Calculated properties

Compound & Space group & System & Theory & Remark & Result \\
\hline
uncoated ZrN(100) substrate & - & ordered monolayer of the thiol C12H26S (R-SH → RS* + ½ H2, R = dodecyl), 3.82 molecules/nm², 2 per cell & rev-vdW-DF2 & this kind of calculation missed its lab check & monolayer thickness (from the uncoated surface's top atom to the molecules', not counting H) 12.2 Å \\
Si(100)-(2×1):I with one I per dimer atom & - & etch step (*Si)2(*SiI)SiI + H2O(g) → (*Si)2(*SiI)Si(OH) + HI(g) (H2O replacing I), 1.18 nm² supercell & HSE06-D3(BJ)//r2SCAN+rVV10 with a CCSD(T) cluster correction & r2SCAN+rVV10 missed its lab check on barriers; a higher saddle may lie on the way; includes the strain of a crowded layer & activation barrier (from the adsorbed state) 1.17 eV; transition-state energy (relative to the separated reactants) 1.01 eV; reverse barrier (from the adsorbed products) 1.27 eV; overall barrier (largest rise from any state to a later one, desorption included) 1.17 eV \\
hydroxylated α-cristobalite SiO$_{2}$(101) (single silanols, 4.9 OH/nm²) & - & reaction O-AlEt2* + H2O2 → O-AlEt(OOH)* + C2H6 (co-reactant's ligand exchange; following O-H* + AlEt3 → O-AlEt2* + C2H6; the grafted Al is bonded to one O and one OH of the surface), 1.63 nm² surface cell & RPBE//r2SCAN+rVV10 & not checked against measurements & reaction energy (from the separated reactants to the separated products) -1.58 eV; reaction energy (from the separated reactants to the separated products, at the best site found) -1.86 eV; reaction energy (from the separated reactants to the adsorbed products, before desorption) -1.06 eV \\
CoSi$_{2}$(111) (bare, Si-Co-Si termination) & - & surface Si atom (bonded to 3 Co and 3 Si, and to N of the adsorbate; 0.1 Å below the adsorbate-free surface's top heavy atom) beside intact adsorbed benzotriazole, coverage 0.91 × 10¹⁴ cm⁻² & r2SCAN ΔSCF on r2SCAN+rVV10 geometries & its lab check passed, but had no case like this & core-level Si 2p3/2 binding energy (from the Fermi level, calibrated to one measured line) 99.71 eV; core-level Si 2p3/2 binding-energy shift (relative to the substrate's own line) 0.32 eV; initial-state part of the Si 2p3/2 shift (relative to the substrate's own line) 0.30 eV; final-state (screening) part of the Si 2p3/2 shift (relative to the substrate's own line) 0.02 eV \\
cubic MgO & Fm-3m & vanadium substituting for magnesium, charge +2, spin 1/2, about D4h symmetry, nucleus: O with 6 Mg at 2.06 to 2.12 Å, 4.68 Å from the atom with the most spin, mean of 8 alike & DD-PBE0 on HSE06 geometries & - & isotropic ¹⁷O hyperfine coupling a -0.20 MHz; axial ¹⁷O hyperfine coupling b (A∥ = a + 2b) -0.17 MHz; quadrupole coupling eQVzz/h of ¹⁷O -0.18 MHz; net spin on the atom (in its Voronoi cell) 0.000 electrons \\
bare, unpassivated (-111) surface of the monoclinic polymorph of ZrO$_{2}$ & - & surface Zr atom (bonded to 6 O, and to O of the adsorbate; 1.4 Å below the adsorbate-free surface's top heavy atom; one of 2 alike) beside reacted dicobalt hexacarbonyl tert-butylacetylene (rearranged), coverage 0.75 × 10¹⁴ cm⁻² & HSE06 ΔSCF on r2SCAN+rVV10 geometries & its lab check passed, but had no case like this; its calibration, in a metal, may not carry over; other products may be lower; less sure for a transition metal in a compound & core-level Zr 3d5/2 binding energy (from the vacuum level of the adsorbate-free surface, calibrated to one measured line) 186.87 eV \\
hexagonal La$_{2}$O$_{3}$ with a bare (0001) surface & - & surface O atom (bonded to 4 La; 0.7 Å below the adsorbate-free surface's top heavy atom) beside reacted SiHMe3 (split into C3H9Si (on O) and H (on La)), coverage 0.83 × 10¹⁴ cm⁻² & r2SCAN on r2SCAN+rVV10 geometries & other products may be lower; a little less sure, as it converged slowly & Bader charge of O (with the core hole, counting its charge) -0.84 e \\
the gas-phase ligand exchange RuH2(O)F2 + SiH4 → RuH3(O)F + SiH3F & - & - & PBE0-D3(BJ)//ωB97X-D3(BJ) & not checked against measurements; a species has a lower, rearranged form & activation enthalpy at 298 K (from separated reactants, singlet path) 23.8 kJ/mol \\
bixbyite Y$_{2}$O$_{3}$ & - & H$_{i}$–Ge$_{Y}$ pair, charge 0, on the Y site with 6 O at 2.28 Å, atom: Ge with 3 O at 1.89 to 2.00 Å, part of the defect & r2SCAN ΔSCF & such values missed their lab check & core-level Ge 2p binding-energy shift (relative to Ge on Y's site at charge +1) -1.43 eV; initial-state part of the Ge 2p shift (relative to Ge on Y's site at charge +1) -1.25 eV; final-state (screening) part of the Ge 2p shift (relative to Ge on Y's site at charge +1) -0.18 eV \\
gas-phase dissociative electron attachment e⁻ + CrCp(OH) → Cr(OH) + Cp⁻ & - & - & PBE0-D3(BJ)//ωB97X-D3(BJ) & not checked against measurements & thermochemical threshold energy at 0 K 1.44 eV \\
amorphous Al2O3 on monolayer WSe2 & - & O atom (bonded to 1 H at 0.96 Å and 1 Al at 1.76 Å with an angle of 111°; 2.9 Å from the defect's centre; 0.9 Å into the amorphous Al2O3 from the interface) at an O dangling bond (backed by one Al) (charge -1; 1.7 Å into the amorphous Al2O3 from the interface) in a stack & PBEsol ΔSCF on HSE06+D3(BJ) geometries & atoms' shifts narrowly missed their lab check; one small model of the interface; includes a wider rearrangement of the stack; a bond of the stack has broken; the defect has rebonded away from its first site & core-level O 1s binding-energy shift (relative to the mean line inside the amorphous Al2O3 without the defect) -1.40 eV; initial-state part of the O 1s shift (relative to the mean line inside the amorphous Al2O3 without the defect) -1.26 eV; final-state (screening) part of the O 1s shift (relative to the mean line inside the amorphous Al2O3 without the defect) -0.14 eV \\
ring-opening step cyclo[C(CH$_{3}$)(NCH$_{3}$)N(CH$_{3}$)Si]* -> SiC(CH$_{3}$)(NCH$_{3}$)$_{2}$* on the Ni(111) surface & - & - & optB88-vdW//rev-vdW-DF2 & the same calculation in rev-vdW-DF2 missed its lab check; a bond is so stretched that an adsorbate may be little more than its pieces; probably too high; only an estimate, as no saddle converged; further bonds break past the saddle & activation barrier from the adsorbed reactant 1.19 eV \\
a free-standing (111) film of 6 cation layers cut from polar orthorhombic (Pca21) ZrO2 & - & polar axis c, with 1 × (OH⁻ added on the positive face and H⁺ added on the negative face), doped with 2 La for Zr and 1 O vacancy per 46 Å² cell, dopants in the outermost cation layer at the polarization's positive face & one-shot HSE06 on r2SCAN+rVV10 orbitals and geometries & not checked against measurements & solution energy (taking up hexagonal La2O3 and giving off monoclinic ZrO2) -1.112 eV per La \\
SiHCl$_{3}$* → SiHCl$_{2}$* + Cl* on Br-precovered, Si-terminated Mo$_{3}$Si(110) (7.4 Br/nm²) & - & 1.35 nm² surface supercell & RPBE//rev-vdW-DF2 & an adsorbed state may be short-lived; the barrier may be too high, as the path starts above the reactants' lowest state; the layer rearranges into a higher form than its reference, and a lower one may exist; a lower path may have been missed & reverse activation barrier from the separately adsorbed products 0.31 eV \\
amorphous Ga-Zn-O with Ga:Zn = 1:2 & - & O atom (bonded to 2 Ga and 2 Zn at 1.85 to 2.25 Å), non-defective cell, melt-quench realization 6 & r2SCAN with semicore states & such values missed their lab check; a learned potential made the glass & quadrupole coupling C_Q of ¹⁷O -2.59 MHz \\
antipolar Pbca Hf$_{0.5}$Zr$_{0.5}$O$_{2}$ (001) slab in vacuum (6 cation layers) & - & indexed on a 10.0 × 5.2 × 5.1 Å cell, Hf and Zr in alternate planes, bare, doped with 1 La for Hf and 1 interstitial H per 53 Å² cell, dopants in the outermost cation layer & r2SCAN on r2SCAN+rVV10 geometries & not checked against measurements; includes a lasting rearrangement of the host & solution energy (taking up hexagonal La2O3 and H2O and giving off monoclinic HfO2) -2.424 eV per La; change on doping in the vacuum-level step (face near the dopants minus far face) -0.47 eV \\
OH-terminated amorphous InGaZnO$_{4}$ (6.9 OH nm⁻²) & - & C atom (bonded to 3 H and C; one of 6 alike) of intact adsorbed SiH2(NHtBu)2, coverage 0.43 × 10¹⁴ cm⁻² & r2SCAN+rVV10 & one small patch, and a learned potential made the glass; the surface is metastable, as it has a lower form; a bond of the surface opens & bond length C-H 1.09 Å; bond length C-C 1.53 Å; height above the adsorbate-free surface's top heavy atom 4.5 Å \\
cubic GaAs & F-43m & Si_As at the perfect screw dislocation, Burgers vector 1/2⟨110⟩, line along ⟨110⟩, core structure: glide set, reconstructed with a double period, one defect per 16.0 Å of line & HSE06 on r2SCAN geometries & not checked against measurements & most stable charge state (at the core, Fermi level at mid-gap) -1 e; most stable charge state (in the bulk, Fermi level at mid-gap) -1 e; transition level above the bulk valence band (+1/-1, at the core) 0.46 eV \\
amorphous In-Ga-O with In:Ga = 1:5 & - & O atom (bonded to 2 In and 1 Ga; 3.69 Å from the defect) at interstitial H (charge -1; as a hydroxyl; nearest metals In at 2.5 Å, Ga at 2.6 Å, Ga at 2.6 Å, In at 3.0 Å and Ga at 3.2 Å) & HSE06 on r2SCAN geometries & such values missed their lab check; a learned potential made the glass; metals trap two of the electrons, and in HSE06 such forms are almost never as stable as charge +1 & quadrupole coupling C_Q of ¹⁷O 4.82 MHz \\
a Ga vacancy near the interface of Si3N4 on the polar faces of Al0.25Ga0.75N & - & 3.2 Å into the Al0.25Ga0.75N from interface 1, the metal face, (0001), of Al0.25Ga0.75N against Si3N4, at a site bonded to 4 N & TASK & one site in one model; shallow levels aren't counted; the defect moves or rebonds away from this site; a broken-symmetry spin state & stable charge with the Fermi level at the VBM of Al0.25Ga0.75N 3 e; stable charge with the Fermi level at the CBM of Al0.25Ga0.75N -3 e \\
Mo(110)-(2×1)-O with O in threefold hollows at half-monolayer coverage & - & band of the bend of NH bonded to two Mo and N (the higher in wavenumber of 2 such; one mode per cell) at the reacting site after the step N2H4 → NHNH2* + H* (N2H4 dissociates at a bond to H), 1.1 nm² supercell & r2SCAN+rVV10 & such values missed their lab check in r2SCAN+rVV10; the product may have lower forms & harmonic wavenumber 1365 cm-1; harmonic wavenumber with D in place of H 1083 cm-1 \\
amorphous SiO2 on monolayer MoS2 & - & added F atom (bonded to 3 Mo at 2.17 to 2.21 Å; 1.9 Å into the monolayer MoS2 from the interface) at an S vacancy with added 2 F (charge +2; 1.2 Å into the monolayer MoS2 from the interface) in a stack & r2SCAN ΔSCF on HSE06+D3(BJ) geometries & atoms' shifts narrowly missed their lab check; one small model of the interface & core-level F 1s binding energy (from the valence band maximum of monolayer MoS2, calibrated to one measured line) 685.87 eV \\
SiF$_{2}$ adsorbed at the Si-terminated ZrSi$_{2}$(021) surface, indexed with c < a < b & - & - & RPBE//rev-vdW-DF2 & the same calculation in rev-vdW-DF2 missed its lab check & adsorption energy (negative if bound) -1.71 eV; formation energy (against HF(g), SiH4(g) and H2(g)) -2.60 eV \\
free-standing (001) slab of polar orthorhombic (Pca21) HfO$_{2}$ with 6 cation layers & - & polar axis along c, 1×2 cell of 52 Å² with 1 Mg on Hf sites in the middle layers, 1 O vacancy, and 2 each of OH⁻ added on the positive face and H⁺ on the negative face & one-shot HSE06 on r2SCAN+rVV10 orbitals and geometries & not checked against measurements; the doped film is only metastable; includes a lasting rearrangement of the host; sensitive to the arrangement of H; the k-mesh can miss a band edge & ionisation energy (polarization's negative face) 7.66 eV; electron affinity (polarization's positive face) 1.99 eV; electron affinity (polarization's negative face) 2.23 eV \\